Calculated properties

[hybrid DFT (HSE06)] beta-Si3N4, Pd substituting for Si, charge 0, spin 1, about C1 symmetry, nucleus: N with 2 Si at 1.72 to 1.73 Å and 1 Pd at 1.98 Å, 1.98 Å from the atom with the most spin (remark: the ground state is unsure; the sign means little, as η is near 1): quadrupole coupling eQVzz/h of ¹⁴N = 3.36 MHz, field-gradient asymmetry η = 0.98